Calculated properties

HSE06 on r²SCAN geometries predicts that a Ga atom (neighbours O at 1.86, 1.89 and 1.92 Å; nearest metal Ga at 3.03 Å; 1.66 Å from the defect) with the most spin in its sphere at an O vacancy with one H 3.7 Å away (charge 0; as H on metal; the missing O was bonded to 3 Ga; the metals nearest to the vacant site are Ga at 1.7 Å, In at 2.2 Å, In at 2.3 Å, In at 3.0 Å and Ga at 3.4 Å) in amorphous In-Ga oxide (In:Ga = 1:2) (remark: not checked against measurements; a learned potential made the glass; this method's Ga and In couplings were 30 to 70% too small in two measured radicals; the isotropic part lacks core polarization; this form is never the stable one in HSE06) has an isotropic ⁶⁹Ga hyperfine coupling of 1982 MHz, a principal ⁶⁹Ga hyperfine value (smallest in size) of 1917 MHz, a principal ⁶⁹Ga hyperfine value (middle in size) of 1920 MHz and a principal ⁶⁹Ga hyperfine value (largest in size) of 2111 MHz.
PBEsol on rescaled r²SCAN geometries predicts that a suspended 0.84 nm diameter [001]-oriented nanowire of rhodium silicide (RhSi) (Pnma) (26-atom Rh13Si13 repeat unit, axial transport at 300 K) (remark: not checked against measurements; partly reconstructed from the ideal cut) has a ballistic conductance of 4.07 G₀, a ballistic conductance per cross-sectional area of 0.571 ×10¹⁵ S/m², a ratio to the bulk's ballistic conductance per area of 2.38 and a ratio to the bulk's conductivity (at the same constant relaxation time) of 1.87.
LAK on r²SCAN geometries predicts that an O atom (bonded to 4 Zn; 3.73 Å from the defect) at interstitial H (charge +1; as a hydroxyl; nearest metals Zn at 2.3 Å, Zn at 2.5 Å, Ga at 2.6 Å, Zn at 2.8 Å and Zn at 2.9 Å) in amorphous Ga-Zn-O with Ga:Zn = 1:2 (remark: such values missed their lab check; a learned potential made the glass) has a quadrupole coupling C_Q of ¹⁷O of -1.08 MHz.
RPBE-D3//r²SCAN+rVV10 predicts that hydroxylated monoclinic HfO2(001) (7.6 bridging OH per nm²) with adsorbed Si2H6 (adsorbed as the whole molecule, 0.95 per square nanometre) (remark: not checked against measurements) has an adsorption energy (negative if bound) of -0.45 eV.
r²SCAN gives a substitutional N impurity at the O site (N_O) in hexagonal lanthanum oxide (P-3m1) (charge -1, O site (CN = 4), C3v) a mean distance from N to 4 La neighbours (for the defect's N) of 2.343 Å and a net spin moment of 0 μB.
rev-vdW-DF2//r²SCAN+rVV10 gives the reaction ZnEt2 → ZnEt* + Et* (dissociative adsorption) on bare Pt(111) facet (1.07 nm² surface cell) (remark: not checked against measurements; its electronic state is in doubt) a reaction energy (from the separated reactants to the product) of -2.80 eV and a reaction energy (from the separated reactants to the product, at the best site found) of -2.86 eV.
PBEsol on rescaled r²SCAN geometries gives (0001) cleavage with V replacing Ru atoms at the fracture plane in ruthenium (Ru) (P63/mmc) (V areal density 3.95 nm⁻², i.e. 1 per 4 in-plane primitive cells, uncharged cell, interlayer spacing 2.13 Å at the cut) (remark: the same calculation in r2SCAN missed its lab check; may be of another magnetic state) a change in the relaxed work of separation per V atom (its segregation energy from the crystal to the new surface, negative if it embrittles) of 0.04 eV and a relative change in the relaxed work of separation (from the pure crystal's) of 0.4 %.
harmonic transition-state theory on RPBE//rev-vdW-DF2 predicts that the reaction H2* → 2 H* on Al-terminated γ-TiAl(110) precovered with 10.2 CH3 per nm² (surface cell area 1.37 nm²) (remark: the surface itself rearranges; the layer rearranges into a lower form than its reference; the layer has a lower arrangement that the search missed; counts from the reactant's rearranged layer; may include a further rebuilding of the surface) has a log10 of the forward rate constant in s⁻¹ (200 °C) of -4.9, a log10 of the forward rate constant in s⁻¹ (300 °C) of -2.3, a log10 of the forward rate constant in s⁻¹ (400 °C) of -0.5 and a log10 of the backward rate constant in s⁻¹ (300 °C, per site at unit coverages) of -9.1.
r²SCAN predicts that the P–La complex (P_Si–La_Hf) in hafnium silicate (HfSiO4) (I41/amd) (net charge 0 e) (remark: such values missed their lab check, which had only other elements) has an initial-state Hf 4f binding-energy shift from the perfect crystal (one atom 4.5 Å from the defect's centre) of 0.16 eV.
ωB97X-D3(BJ) gives the gas-phase protolysis TiCpCl3 + HI → TiCpCl2I + HCl a Ti-Cl distance (reacting bond in the first reactant) of 2.21 Å, a Ti-Cl Mayer bond order (reacting bond in the first reactant) of 1.14, a Hirshfeld charge on the Ti in the first reactant of 0.35 e, a H-I distance (reacting bond in the second reactant) of 1.61 Å and a H-I Mayer bond order (reacting bond in the second reactant) of 0.99.
r²SCAN+rVV10 predicts that the reaction La-O + CH3OH → La-OCH3 + H-O of one molecule with one La-O bond in vitreous La2Si2O7 (saddle point, typical La–O bond of 2.74 Å (attacked La: 7 O, leaving O: 4 La at 94°, 105°, 133° to the bond)) (remark: a learned potential made the glass; other bonds change too) has an imaginary wavenumber with the rest of the glass held still of 286 cm-1, a distance from the attacked La to the leaving O of 3.98 Å, a distance from the attacked La to the molecule's O of 2.47 Å, a distance from the molecule's O to the transferred H of 1.01 Å and a distance from the leaving O to the transferred H of 1.60 Å.
r²SCAN gives the F–Be complex (F_i–Be_Si) in 4H-silicon carbide (4H polytype, charge -1, C1 symmetry, local vibrational mode: the highest of 5, mainly a stretch of C-F) (remark: may lie within the host's longitudinal optical band) an isotope shift of the harmonic wavenumber (¹³C in place of ¹²C at a C 1.45 Å from the defect's F) of -8.4 cm-1.
PBE0-D3(BJ) on r²SCAN+rVV10 geometries predicts that one He atom in amorphous WO3 (remark: not checked against measurements; a learned potential made the glass; its cells are open ones, with large voids; in some cells the top is approximate, as no saddle converged, or counted from a lower form of the glass, or the barrier is only a lower bound for its path, or a lower path may be missing) has a barrier to diffusion (highest point of the easiest path through the glass, relative to the lowest site, median over 3 cells) of 0.02 eV.
GGA-PBEsol gives rock salt GaN with Ca on 12.5% of the cation sites and Sn on 12.5% of the cation sites (stress-free, one quasi-random Ga36Ca6Sn6N48 cell) (remark: not checked against measurements) a lattice constant a of 4.436 Å.
r²SCAN with semicore states gives a Ga atom (bonded to 4 O at 1.81 to 1.87 Å) (the lower in coupling of 2 such) in amorphous In-Ga-Zn oxide (In:Ga:Zn = 3:2:1) (defect-free, quenched sample 5) (remark: such values missed their lab check; a learned potential made the glass) a quadrupole coupling C_Q of ⁷¹Ga of 7.7 MHz.
CCSD(T)//ωB97X-D3(BJ) predicts that the gas-phase dissociative electron attachment e⁻ + ReOF4 → ReF4⁻ + O (remark: not checked against measurements; some of this molecule's thresholds have a large triples correction; a ground state's spin is unsure) has a thermochemical threshold energy at 0 K of 3.14 eV.
harmonic transition-state theory on rev-vdW-DF2 gives the reaction AlH3(N(CH3)3)* → AlH3* + N(CH3)3* on Al-terminated θ-CuAl2(001) precovered with 2.2 hfac per nm² (1.83 nm² cell, hfac: hexafluoroacetylacetonate) (remark: this method missed its lab check on clean surfaces' barriers; the layer has a lower arrangement that the search missed; the surface itself rearranges; counts from the reactant's rearranged layer; the search may have missed a lower arrangement of the layer; no saddle, and the path may rise further; may be too fast, as any rise to the separated fragments isn't counted) a log10 of the reaction probability per collision from the gas (300 °C, if the layer doesn't block it) of 0.0.
HSE06 ΔSCF on r²SCAN+rVV10 geometries gives a Cl atom (in HCl; bonded to H, and to Zr of the surface; accepting an H bond from O, donating an H bond to O) of reacted SOCl2 (split into OS (on O and Zr), HCl (with H from the slab, on Zr) and Cl (on Zr)) on ZrO2(-111) (monoclinic, hydroxylated, bridging OH at 4.5 nm⁻²) (θ = 0.75 nm⁻²) (remark: its lab check passed, but had no case like this; other products may be lower) a core-level Cl 2p3/2 binding energy (from the vacuum level of the adsorbate-free surface, calibrated to one measured line) of 204.95 eV.
r²SCAN+rVV10 gives the reaction (O)2AlCl* + H2O → (O)2Al(OH)* + HCl (co-reactant's ligand exchange; following O-H* + AlCl3 → O-AlCl2* + HCl and then O-H* + O-AlCl2* → (O)2AlCl* + HCl; the grafted Al is bonded to two O and one OH of the surface) on amorphous SiO2 surface with 4.1 OH groups per square nanometer (1.45 nm² supercell) (remark: not checked against measurements; includes a rearrangement of the surface; one patch of a glass that a learned potential made) an adsorption energy before reaction (negative if bound) of -1.44 eV.
LAK on r²SCAN geometries gives an O atom (bonded to 2 In and 2 Ga; 2.63 Å from the defect) at an O vacancy holding one H (charge +1; as H on metal; the missing O was bonded to 3 Ga; nearest metals Ga at 1.7 Å, Ga at 2.0 Å, Ga at 2.3 Å, Ga at 3.3 Å and In at 3.5 Å) in amorphous In-Ga-O with In:Ga = 1:1 (remark: such values missed their lab check; a learned potential made the glass) a quadrupole coupling C_Q of ¹⁷O of 2.69 MHz.
RPBE on rescaled r²SCAN geometries gives a free-standing 1.77 nm thick (111) film of CoSi (P213) (28 atomic layers, unlike faces with the top one Co-terminated and cut 0.71 Å above the next Si layer, 300 K, current along [1-21]) (remark: not checked against measurements; functionals differ widely on its moments) a ballistic conductance per width (Fermi level shifted by -0.2 eV) of 3.66 G₀/nm, a ballistic conductance per width (Fermi level shifted by -0.1 eV) of 2.61 G₀/nm, a ballistic conductance per width (Fermi level shifted by +0.1 eV) of 4.36 G₀/nm and a ballistic conductance per width (Fermi level shifted by +0.2 eV) of 3.41 G₀/nm.
ωB97M-V//ωB97X-D3(BJ) predicts that the gas-phase abstraction Ru(chd)(CO)3 + F → Ru(cyclo[CH2CHCHCHCHCH])(CO)3 + HF (chd: 1,3-cyclohexadiene) (remark: this method missed its lab check on transition metals' reaction enthalpies) has a reaction enthalpy at 298 K of -195.5 kJ/mol, a Gibbs energy of reaction at 100 °C and 1 bar of -209.2 kJ/mol, a Gibbs energy of reaction at 200 °C and 1 bar of -212.9 kJ/mol, a Gibbs energy of reaction at 300 °C and 1 bar of -216.7 kJ/mol and a Gibbs energy of reaction at 400 °C and 1 bar of -220.4 kJ/mol.
r²SCAN+rVV10 gives the etch step (*Si)GeCl3 + *Ge-Cl → *Si + *Ge + GeCl4(g) (GeCl4 leaving, with a neighbour's Cl; once the site has reacted with 2 Cl2) on (100) surface of Si0.5Ge0.5 in the 2×1 reconstruction with one Cl at each end of every dimer (at the Ge that starts bonded to Cl at 2.18, Cl at 2.18, Cl at 2.19, Cl at 2.78 and Si at 2.53 Å, whose 2.53 Å bond breaks, 1.22 nm² cell) (remark: includes the strain of a crowded layer; its k-points omit Γ, so the gap may be too wide; one random arrangement of the alloy; the saddle covers only a later part of the step) a calculated gap of the thin slab with its surface states (at the transition state) of 0.72 eV.
HISS gives an O vacancy near the interface of HfO2/SiO2 on Si(001) (model 2) (in amorphous HfO2, 3.7 Å away from interface 3, which is the second interface between SiO2 and HfO2, with 3 bonds to Hf) (remark: one site in one model; a metastable level in HSE06; the same calculation in HSE06 missed its lab check) a transition level above valence band of Si (+1/0) of 1.36 eV.